Relaxed structures from a DFT study of Mn on Ga's site at the As core of the perfect 60° dislocation in GaAs (F-43m)

They can include metastable forms and reference structures, such as a clean host or a free molecule. Learned potentials proposed many of the starting structures, and made any amorphous part.

The defect in the dipole's cell (As288Ga287Mn, charge +1, net moment 5 μB), relaxed in r2SCAN:
576
Lattice="18.9511 -19.7375 -0.8986 22.6495 19.7375 0.508 0 0 16.0337" pbc="T T T"
As 24.82 -0.429 -0.22
As 23.015 -3.703 0.014
Ga 18.323 -2.878 -0.011
Ga 25.321 -2.865 0.019
Ga 23.18 -6.167 0.144
As 16.087 -3.751 0.065
As 20.651 -16.86 0.206
Ga 23.026 -16.024 0.206
As 23.19 -13.557 0.237
As 25.607 -10.269 0.238
Ga 20.927 -9.449 0.22
As 20.875 -6.989 0.16
As 27.958 -6.913 0.214
Ga 16.262 -6.195 0.214
As 30.338 -3.43 0.193
Ga 16.125 -16.045 0.262
As 16.281 -13.594 0.318
Ga 25.55 -12.758 0.264
Ga 18.579 -12.741 0.261
As 18.626 -10.285 0.26
Ga 27.951 -9.429 0.284
Ga 30.3 -5.985 0.279
Ga 14.069 -9.487 0.368
As 14.009 -7.065 0.358
Ga 11.669 -3.053 0.373
As 11.161 -0.672 0.409
As 11.782 -10.283 0.5
Ga 32.878 -2.736 0.495
Ga 9.474 -6.362 0.614
As 7.162 -7.047 0.72
As 9.475 -3.976 0.744
As 40.444 -0.441 0.657
As 33.503 -0.317 0.736
Ga 35.914 0.444 0.689
As 36.462 2.866 0.834
Ga 5.165 -2.857 0.879
Ga 1.221 0.439 1.038
Ga 32.139 3.971 1.006
Ga 34.443 7.047 0.954
As 5.739 -0.444 1.069
Ga 8.168 0.345 1.075
As 29.903 3.112 1.145
As 32.131 6.36 1.057
As 8.831 2.757 1.154
Ga 27.563 7.076 1.24
Ga 29.815 10.282 1.16
Ga 11.355 3.473 1.303
As 11.316 6.017 1.273
Ga 13.653 6.936 1.343
As 13.658 9.454 1.286
As 27.524 9.496 1.255
Ga 25.333 13.587 1.338
Ga 25.444 3.744 1.417
As 18.407 6.157 1.418
As 25.314 6.189 1.356
Ga 20.714 6.985 1.41
As 20.671 9.445 1.38
Ga 16.005 10.277 1.356
Ga 22.976 10.281 1.352
As 23.03 12.737 1.38
As 16.066 12.764 1.359
Ga 18.427 13.559 1.399
As 25.501 16.041 1.42
As 16.252 2.842 1.484
As 23.208 2.862 1.512
Ga 18.556 3.693 1.506
As 18.626 16.022 1.458
Ga 21.002 16.862 1.462
As 14.44 -0.534 1.594
Ga 16.674 0.392 1.68
Ga 23.606 0.423 1.736
As 21.343 -0.437 1.751
As 28.273 -0.354 1.78
As 19.515 -3.714 2.014
Ga 21.79 -2.877 1.985
As 26.606 -3.651 2.067
Ga 14.934 -2.937 2.06
Ga 28.95 -2.766 2.125
Ga 30.27 0.906 2.07
Ga 19.536 -16.022 2.215
Ga 22.036 -12.729 2.237
As 22.094 -10.264 2.226
Ga 24.421 -9.445 2.228
As 17.421 -7.013 2.216
As 24.39 -6.971 2.163
Ga 19.698 -6.17 2.153
Ga 26.716 -6.13 2.192
As 17.204 -16.892 2.251
As 19.71 -13.564 2.256
Ga 15.185 -12.746 2.332
As 15.207 -10.314 2.349
As 29.118 -10.313 2.307
Ga 17.484 -9.462 2.268
As 31.476 -6.882 2.314
Ga 12.876 -6.292 2.385
As 12.758 -3.879 2.358
Ga 10.639 -9.523 2.532
Ga 33.854 -6.12 2.457
As 34.015 -3.636 2.506
As 10.611 -7.123 2.591
Ga 36.451 -2.863 2.566
Ga 6.074 -6.211 2.749
As 36.971 -0.433 2.68
Ga 39.354 0.415 2.664
Ga 8.461 -3.095 2.794
Ga 32.574 0.73 2.785
As 6.16 -3.777 2.854
Ga 35.463 3.788 2.857
As 35.539 6.21 2.936
As 2.285 -0.416 3.043
As 33.172 3.085 2.978
As 9.07 -0.728 3.132
Ga 4.667 0.437 3.066
As 5.205 2.866 3.11
Ga 7.646 3.622 3.15
Ga 30.997 7.114 3.085
As 30.965 9.515 3.141
Ga 28.761 3.904 3.167
As 7.759 6.114 3.174
As 28.718 6.311 3.226
As 12.666 2.711 3.345
Ga 10.136 6.897 3.254
As 24.114 9.456 3.348
Ga 12.487 10.326 3.269
Ga 26.395 10.304 3.276
As 26.426 12.741 3.325
As 26.597 2.916 3.426
Ga 14.99 3.644 3.446
As 14.878 6.128 3.369
As 21.883 6.161 3.418
Ga 17.209 6.971 3.408
Ga 24.162 7.007 3.364
As 17.18 9.447 3.369
Ga 19.511 10.265 3.384
As 19.573 12.73 3.4
Ga 21.902 13.562 3.393
Ga 24.431 16.889 3.438
Ga 13.147 0.249 3.49
As 19.764 2.861 3.533
Ga 22.039 3.706 3.501
As 22.098 16.021 3.459
As 17.889 -0.445 3.731
Ga 20.153 0.414 3.725
Ga 27.039 0.5 3.729
As 24.817 -0.43 3.782
As 23.018 -3.704 4.016
Ga 18.343 -2.881 3.999
Ga 25.322 -2.865 4.024
Ga 23.181 -6.168 4.149
As 16.107 -3.752 4.08
As 20.641 -16.858 4.212
Ga 23.014 -16.012 4.208
As 23.185 -13.549 4.242
As 25.605 -10.265 4.243
Ga 20.928 -9.451 4.226
As 20.876 -6.99 4.164
As 27.958 -6.914 4.221
Ga 16.273 -6.2 4.222
As 30.337 -3.43 4.202
Ga 16.127 -16.048 4.268
As 16.281 -13.598 4.321
Ga 25.545 -12.753 4.263
Ga 18.58 -12.745 4.268
As 18.627 -10.289 4.265
Ga 27.951 -9.431 4.288
Ga 30.3 -5.986 4.286
Ga 14.081 -9.523 4.369
As 14.033 -7.107 4.352
Ga 11.651 -3.064 4.367
As 11.16 -0.689 4.443
As 11.787 -10.296 4.511
Ga 32.879 -2.736 4.504
Ga 9.475 -6.38 4.628
As 7.162 -7.055 4.728
As 40.418 -0.44 4.661
As 33.505 -0.317 4.745
Ga 35.918 0.444 4.698
As 9.47 -3.993 4.756
As 36.462 2.867 4.842
Ga 5.168 -2.862 4.882
Ga 1.179 0.446 5.035
Ga 32.138 3.967 5.014
Ga 34.445 7.036 4.964
As 5.713 -0.443 5.088
Ga 8.142 0.337 5.11
As 32.131 6.354 5.065
As 8.818 2.747 5.17
As 29.902 3.108 5.153
Ga 27.563 7.073 5.248
Ga 29.815 10.274 5.168
Ga 11.345 3.451 5.3
As 11.315 6.003 5.282
Ga 13.651 6.929 5.348
As 13.656 9.449 5.294
As 27.523 9.493 5.264
Ga 25.331 13.584 5.346
Ga 25.446 3.744 5.425
As 18.404 6.153 5.426
As 25.314 6.188 5.364
Ga 20.713 6.983 5.418
As 20.669 9.443 5.388
Ga 16.003 10.274 5.363
Ga 22.974 10.279 5.36
As 23.027 12.735 5.388
As 16.062 12.761 5.366
Ga 18.423 13.556 5.406
As 25.502 16.037 5.426
As 16.249 2.834 5.492
As 23.211 2.863 5.519
Ga 18.556 3.689 5.514
As 18.617 16.02 5.465
Ga 20.989 16.86 5.469
As 14.421 -0.542 5.636
Ga 16.669 0.384 5.694
Ga 23.622 0.425 5.746
As 21.365 -0.438 5.764
As 28.27 -0.355 5.787
As 19.537 -3.717 6.019
Ga 21.808 -2.879 5.992
As 26.603 -3.652 6.075
Ga 14.956 -2.941 6.077
Ga 28.948 -2.767 6.133
Ga 30.268 0.903 6.076
Ga 19.535 -16.022 6.227
Ga 22.035 -12.729 6.248
As 22.091 -10.264 6.236
Ga 24.419 -9.446 6.236
As 17.431 -7.02 6.222
As 24.388 -6.971 6.171
Ga 19.706 -6.174 6.161
Ga 26.714 -6.131 6.199
As 17.202 -16.888 6.263
As 19.709 -13.564 6.267
Ga 15.189 -12.758 6.34
As 29.116 -10.31 6.312
Ga 17.489 -9.469 6.274
As 31.476 -6.882 6.322
As 12.801 -3.957 6.283
As 15.215 -10.331 6.356
Ga 12.894 -6.362 6.372
Ga 10.64 -9.539 6.543
Ga 33.854 -6.119 6.466
As 34.015 -3.635 6.515
As 10.613 -7.14 6.602
Ga 36.452 -2.862 6.577
As 36.973 -0.432 6.692
Ga 39.356 0.417 6.682
Ga 6.074 -6.222 6.758
Ga 8.459 -3.129 6.815
Ga 32.572 0.729 6.793
As 6.153 -3.786 6.861
Ga 35.463 3.785 6.868
As 35.54 6.206 6.948
As 2.232 -0.413 7.036
Ga 4.582 0.459 7.037
As 33.171 3.083 6.988
As 5.188 2.875 7.109
Ga 7.63 3.646 7.147
Ga 30.996 7.107 7.093
As 30.964 9.507 7.149
As 8.99 -0.742 7.213
Ga 28.761 3.901 7.176
As 7.75 6.13 7.176
As 28.717 6.307 7.234
Ga 10.13 6.902 7.253
Ga 12.486 10.327 7.275
Ga 26.394 10.301 7.285
As 26.423 12.738 7.333
As 12.66 2.73 7.379
As 26.597 2.913 7.435
As 14.879 6.131 7.378
As 21.884 6.162 7.426
Ga 17.212 6.972 7.417
Ga 24.163 7.007 7.372
As 17.179 9.447 7.377
As 24.113 9.455 7.356
Ga 19.51 10.264 7.392
As 19.569 12.729 7.407
Ga 21.897 13.561 7.4
Ga 24.417 16.886 7.437
As 19.769 2.862 7.541
Ga 15.005 3.652 7.46
Ga 22.044 3.708 7.508
As 22.087 16.019 7.463
Ga 13.298 0.337 7.606
As 17.909 -0.445 7.732
Ga 20.169 0.417 7.73
Ga 27.042 0.499 7.741
As 24.82 -0.431 7.796
As 23.016 -3.705 8.032
Ga 18.372 -2.879 8.002
Ga 25.322 -2.867 8.036
As 16.147 -3.762 8.069
As 20.643 -16.858 8.225
Ga 23.016 -16.017 8.222
Ga 20.926 -9.451 8.238
As 20.875 -6.99 8.178
As 27.957 -6.913 8.229
Ga 16.28 -6.212 8.226
Ga 23.181 -6.168 8.16
As 30.337 -3.43 8.21
As 11.272 -0.927 8.241
Ga 16.126 -16.044 8.283
As 16.279 -13.592 8.339
As 23.185 -13.552 8.254
Ga 25.544 -12.751 8.275
Ga 18.579 -12.743 8.279
As 18.625 -10.287 8.279
As 25.604 -10.264 8.252
Ga 27.949 -9.43 8.295
Ga 30.299 -5.985 8.294
Ga 11.715 -3.337 8.335
Ga 14.089 -9.538 8.375
As 14.046 -7.129 8.357
As 11.788 -10.294 8.527
Ga 32.878 -2.736 8.513
Ga 9.471 -6.412 8.647
As 7.155 -7.07 8.738
As 40.429 -0.439 8.68
Ga 35.916 0.444 8.709
As 9.46 -4.025 8.776
As 33.504 -0.317 8.755
Ga 5.146 -2.866 8.878
As 36.462 2.866 8.852
As 5.603 -0.423 9.042
Ga 32.139 3.967 9.024
Ga 34.444 7.038 8.976
Ga 1.197 0.445 9.066
Ga 7.948 0.402 9.085
As 32.131 6.355 9.075
As 8.785 2.764 9.162
As 29.902 3.109 9.163
Ga 29.811 10.261 9.177
Ga 11.33 3.488 9.324
As 11.307 6.024 9.288
Ga 27.561 7.068 9.257
As 13.656 9.453 9.301
As 27.518 9.487 9.272
Ga 25.445 3.742 9.433
As 18.41 6.161 9.435
As 25.312 6.185 9.372
Ga 13.654 6.936 9.357
Ga 20.718 6.987 9.426
As 20.67 9.446 9.397
Ga 16.005 10.277 9.372
Ga 22.975 10.28 9.368
As 23.024 12.736 9.395
As 16.064 12.763 9.375
Ga 18.425 13.558 9.416
Ga 25.326 13.584 9.352
As 25.484 16.039 9.427
As 16.264 2.848 9.505
As 23.21 2.861 9.528
Ga 18.569 3.699 9.522
As 18.621 16.021 9.475
Ga 20.995 16.862 9.482
As 14.492 -0.523 9.666
Ga 16.729 0.405 9.701
As 21.36 -0.439 9.779
As 28.272 -0.355 9.798
Ga 23.618 0.422 9.758
As 19.523 -3.716 10.043
Ga 14.977 -2.974 10.042
Ga 21.798 -2.88 10.008
As 26.604 -3.652 10.085
Ga 28.949 -2.767 10.143
Ga 30.269 0.904 10.089
Ga 19.536 -16.021 10.239
As 22.092 -10.265 10.246
Ga 24.42 -9.446 10.246
As 17.423 -7.016 10.241
As 24.388 -6.971 10.182
Ga 19.7 -6.173 10.174
Ga 26.715 -6.131 10.209
As 17.203 -16.889 10.274
As 19.709 -13.564 10.277
Ga 22.036 -12.729 10.259
As 29.116 -10.303 10.322
Ga 17.484 -9.464 10.288
As 31.476 -6.879 10.33
As 12.856 -3.982 10.317
Ga 15.185 -12.743 10.359
As 15.205 -10.311 10.386
Ga 12.922 -6.366 10.381
Ga 33.856 -6.118 10.475
As 34.016 -3.634 10.524
Ga 10.64 -9.52 10.558
As 10.629 -7.121 10.624
Ga 36.453 -2.862 10.587
As 36.973 -0.432 10.702
Ga 39.356 0.417 10.694
Ga 6.06 -6.233 10.764
Ga 8.418 -3.135 10.829
As 11.16 -0.865 10.75
Ga 32.573 0.73 10.803
As 6.122 -3.8 10.853
Ga 35.464 3.786 10.877
As 33.172 3.085 10.997
As 35.541 6.208 10.958
As 8.792 -0.691 11.054
As 2.275 -0.414 11.066
Ga 4.648 0.45 11.103
As 5.198 2.876 11.127
Ga 30.997 7.113 11.104
Ga 7.633 3.648 11.162
Ga 28.761 3.904 11.185
As 7.752 6.132 11.189
As 28.718 6.311 11.244
As 30.967 9.514 11.16
Ga 10.128 6.913 11.269
Ga 12.488 10.33 11.284
Ga 26.39 10.297 11.293
As 26.414 12.731 11.339
As 12.666 2.819 11.393
As 26.597 2.915 11.444
As 14.888 6.152 11.386
As 21.883 6.16 11.436
Ga 17.22 6.983 11.426
Ga 24.162 7.005 11.381
As 17.184 9.455 11.386
As 24.11 9.452 11.365
Ga 19.515 10.27 11.402
As 19.574 12.733 11.417
Ga 21.903 13.564 11.411
Ga 13.167 0.414 11.503
Ga 15.026 3.68 11.473
Ga 22.043 3.706 11.518
As 22.098 16.022 11.476
Ga 24.431 16.889 11.455
As 19.768 2.861 11.551
Ga 20.162 0.416 11.747
Ga 27.042 0.5 11.75
As 17.9 -0.445 11.754
As 24.82 -0.43 11.805
As 23.016 -3.706 12.042
Ga 18.335 -2.885 12.026
Ga 25.322 -2.866 12.046
As 16.097 -3.75 12.106
As 20.646 -16.858 12.235
Ga 23.02 -16.017 12.238
Ga 20.927 -9.451 12.248
As 20.874 -6.99 12.188
As 27.958 -6.912 12.239
Ga 16.265 -6.198 12.243
Ga 23.18 -6.169 12.17
As 30.338 -3.429 12.219
Mn 11.711 -2.929 12.227
Ga 16.126 -16.043 12.291
As 16.28 -13.591 12.348
As 23.187 -13.552 12.264
Ga 25.546 -12.752 12.289
Ga 18.579 -12.742 12.289
As 18.625 -10.286 12.288
As 25.605 -10.264 12.263
Ga 27.95 -9.428 12.307
Ga 30.3 -5.984 12.304
Ga 14.077 -9.497 12.408
As 14.02 -7.08 12.414
As 11.788 -10.291 12.535
Ga 32.879 -2.736 12.522
Ga 9.482 -6.294 12.642
As 7.178 -7.032 12.741
As 40.434 -0.439 12.688
Ga 35.917 0.445 12.718
As 9.52 -3.901 12.786
As 33.505 -0.317 12.764
Ga 5.182 -2.861 12.896
As 36.462 2.866 12.862
Ga 32.139 3.969 13.033
Ga 34.445 7.041 12.984
As 5.776 -0.436 13.079
Ga 1.202 0.443 13.076
As 32.132 6.357 13.084
Ga 8.211 0.404 13.156
As 8.838 2.802 13.177
As 29.902 3.111 13.171
Ga 29.822 10.293 13.185
As 11.315 6.05 13.303
Ga 27.566 7.081 13.265
As 13.66 9.461 13.311
As 27.529 9.502 13.28
Ga 11.361 3.528 13.366
Ga 25.447 3.746 13.442
As 18.406 6.155 13.444
As 25.317 6.191 13.381
Ga 13.662 6.947 13.371
Ga 20.714 6.984 13.435
As 20.671 9.445 13.406
Ga 16.008 10.282 13.382
Ga 22.976 10.281 13.378
As 23.03 12.738 13.405
As 16.066 12.767 13.384
Ga 18.428 13.56 13.425
Ga 25.334 13.588 13.363
As 25.509 16.044 13.44
As 16.25 2.845 13.513
As 23.212 2.864 13.538
Ga 18.561 3.689 13.532
As 18.624 16.023 13.484
Ga 20.999 16.862 13.491
As 14.343 -0.541 13.574
Ga 16.613 0.387 13.67
As 21.361 -0.437 13.787
As 28.271 -0.354 13.807
Ga 23.619 0.425 13.767
As 19.52 -3.715 14.05
Ga 21.795 -2.879 14.014
As 26.604 -3.652 14.094
Ga 14.869 -2.973 14.078
Ga 30.268 0.906 14.095
Ga 19.537 -16.022 14.246
As 17.422 -7.012 14.247
As 24.389 -6.972 14.191
Ga 19.698 -6.171 14.183
Ga 26.715 -6.131 14.218
Ga 28.949 -2.766 14.151
As 17.205 -16.89 14.281
As 19.711 -13.564 14.286
Ga 22.037 -12.73 14.269
As 22.093 -10.265 14.254
As 29.117 -10.3 14.333
Ga 17.484 -9.46 14.296
Ga 24.421 -9.447 14.257
As 31.477 -6.879 14.34
As 12.668 -3.836 14.338
Ga 15.184 -12.742 14.366
As 15.206 -10.31 14.393
Ga 12.862 -6.238 14.418
Ga 33.857 -6.117 14.484
As 34.017 -3.634 14.533
Ga 10.635 -9.508 14.553
As 10.607 -7.107 14.61
Ga 36.455 -2.861 14.595
As 36.975 -0.432 14.71
Ga 39.36 0.416 14.701
Ga 6.075 -6.209 14.771
Ga 8.447 -3.109 14.811
Ga 32.571 0.73 14.811
As 6.148 -3.776 14.885
Ga 35.463 3.788 14.885
As 33.172 3.085 15.005
As 35.54 6.209 14.966
As 9.086 -0.744 15.124
As 2.302 -0.416 15.06
Ga 4.689 0.435 15.088
As 5.212 2.869 15.132
Ga 30.997 7.118 15.11
Ga 7.648 3.642 15.185
Ga 28.761 3.906 15.193
As 7.758 6.129 15.2
As 30.965 9.52 15.166
As 28.719 6.313 15.252
Ga 10.133 6.917 15.288
Ga 12.489 10.331 15.295
Ga 26.396 10.305 15.301
As 26.427 12.741 15.35
As 12.671 2.729 15.38
As 14.882 6.137 15.397
As 21.883 6.16 15.444
Ga 17.213 6.976 15.434
Ga 24.162 7.007 15.389
As 17.182 9.45 15.394
As 24.114 9.456 15.374
Ga 19.513 10.267 15.41
As 19.575 12.732 15.425
Ga 21.904 13.564 15.419
Ga 13.151 0.261 15.519
As 26.598 2.917 15.453
Ga 14.994 3.656 15.477
Ga 22.039 3.705 15.526
As 22.104 16.022 15.482
Ga 24.439 16.889 15.461
As 19.763 2.861 15.56
As 17.857 -0.444 15.731
Ga 20.13 0.411 15.736
Ga 27.041 0.502 15.759
